According to r²SCAN, the (101) surface plane of tantalum phosphide (I4_1md, tetragonal) (terminated by P over Ta) has a work function of 5.1 eV.
At the r²SCAN level, the (20-1) surface plane of CaCrOTe2 (C2/m, monoclinic) (terminated by a half layer of Te over a half layer of Cr, a half layer of Te and Te) shows a work function of 5.4 eV.
According to r²SCAN, the (111) surface plane of Pt2ZrIn (Fm-3m, cubic) (terminated by Pt over Zr) has a work function of 4.6 eV.
According to r²SCAN, the (110) surface plane of Sr2NiReO6 (I4/m, tetragonal) (terminated by Sr2O2 over O) has a work function of 2.3 eV.
According to r²SCAN, the (100) surface plane of V6CoGa (Pm-3, cubic) (terminated by a half layer of V over V2Ga) has a work function of 4.2 eV.
According to r²SCAN, the (001) surface of Ca3PtSi3 (C2/m) (ending in CaSi over CaSi, CaSi and CaSi) has a work function of 3.2 eV.
At the r²SCAN level, the (001) surface plane of BaAg3Al2 (Cmcm, orthorhombic) (terminated by BaAg3 over 2 Al) shows a work function of 3.0 eV.
At the r²SCAN level, the (112) surface plane of Ta5Ge3 (I4/mcm, tetragonal) (terminated by Ta2Ge4 over Ge) shows a work function of 4.5 eV.